First-principles data

Within r2SCAN, a-Ta0.8Si0.2O2.4 on top of 4H-SiC (remark: a learned potential made the glass) is found to have a density of the insulating layer of 5.879 g/cc and an ε_inf (insulator) of 3.492.
a-Mg0.7Ti0.3O1.3 on top of GaN was studied in r2SCAN (remark: a learned potential made the glass), where its density of the insulating layer equals 3.207 g/cc and its ε_inf (insulator) equals 3.449.
Within r2SCAN, a-Be0.6Ge0.4O1.2N0.13 on top of InAs (remark: a learned potential made the glass; this method failed its lab check) is found to have a density of the insulating layer of 3.443 g/cc and an ε_inf (insulator) of 2.899.
Within r2SCAN, a-Be0.6Nb0.4O1.6 on top of GaN (remark: a learned potential made the glass) is found to have a density of the insulating layer of 3.316 g/cc and an ε_inf (insulator) of 3.282.
Within r2SCAN, a-Si0.9P0.1O1.76N0.2 on top of GaN (remark: a learned potential made the glass) is found to have a density of the insulating layer of 2.283 g/cc and an ε_inf (insulator) of 2.258.
Within r2SCAN, a-Y2Zr2O7 on top of 4H-SiC (remark: a learned potential made the glass) is found to have a density of the insulating layer of 5.109 g/cc and an ε_inf (insulator) of 4.062.
Within r2SCAN, a-Tb0.8Sr0.2O1.4 on top of 4H-SiC (remark: a learned potential made the glass) is found to have a density of the insulating layer of 7.022 g/cc and an ε_inf (insulator) of 3.697.
a-P0.5Si0.5O1.37N0.59 on top of GaN was studied in r2SCAN (remark: a learned potential made the glass), where its density of the insulating layer equals 2.231 g/cc and its ε_inf (insulator) equals 2.463.
Within r2SCAN, amorphous La0.7Zr0.3O1.65 on Si3Ge (remark: a learned potential made the glass; this method failed its lab check) is found to have a density of the insulating layer of 5.916 g/cc and an ε_inf (insulator) of 4.278.
Within r2SCAN, a-Ga0.9Ta0.1O1.6 on top of single-layer MoSe2 (remark: a learned potential made the glass; this method failed its lab check) is found to have a density of the insulating layer of 5.437 g/cc and an ε_inf (insulator) of 3.499.
a-Pr0.7La0.3O0.91N0.39 on top of GaN was studied in r2SCAN (remark: a learned potential made the glass), where its density of the insulating layer equals 5.970 g/cc and its ε_inf (insulator) equals 5.085.
Within r2SCAN, a-Hf0.5La0.5O1.5N0.17 on top of 4H-SiC (remark: a learned potential made the glass) is found to have a density of the insulating layer of 7.259 g/cc and an ε_inf (insulator) of 4.227.
Within r2SCAN, amorphous Si1O1.71N0.19 on SiGe3 (remark: a learned potential made the glass; this method failed its lab check) is found to have a density of the insulating layer of 2.292 g/cc and an ε_inf (insulator) of 2.270.
Within r2SCAN, a-Y0.6Be0.4O1.11N0.12 on top of 4H-SiC (remark: a learned potential made the glass) is found to have a density of the insulating layer of 4.492 g/cc and an ε_inf (insulator) of 3.785.
a-Si0.7Al0.3O1.85 on top of single-layer MoS2 was studied in r2SCAN (remark: a learned potential made the glass; this method failed its lab check), where its density of the insulating layer equals 2.286 g/cc and its ε_inf (insulator) equals 2.199.
Within r2SCAN, a-Ga0.6Be0.4O0.79N0.34 on top of GaN (remark: a learned potential made the glass) is found to have a density of the insulating layer of 4.182 g/cc and an ε_inf (insulator) of 3.559.